{"formula": "amorphous In-Ga oxide (In:Ga = 1:2)", "case": "O atom (neighbours Ga at 1.83 Å (which has 4 O), In at 2.05 Å (5 O), In at 2.14 Å (6 O); 2.39 Å from the defect) at an O vacancy holding two H (charge 0; as two H on metals; the missing O was bonded to 4 Ga; nearest metals Ga at 1.6 Å, Ga at 2.1 Å, Ga at 2.3 Å, Ga at 2.3 Å and Ga at 3.2 Å)", "xc": "r2SCAN ΔSCF", "remark": "not checked against measurements; a learned potential made the glass", "core-level O 1s binding-energy shift (relative to its element's mean in the defect-free film) [eV]": -0.14}